Simulation summary

r2SCAN gives MgPt<sub>2</sub>Si<sub>2</sub>Y (11-20) in No. 164 (d<sub>slab</sub> = 8.4 Å) an E<sub>vac</sub> − E<sub>F</sub> of 4.3 eV. r²SCAN+rVV10 gives N<sub>O</sub> (next to 1 Mo and 2 Ni) in wolframite-type MoNiO<sub>4</sub> (site fraction 1/16) (remark: not the ground state) a total magnetic moment per cell of 7 μB and a largest on-site spin moment of 1.602 μB.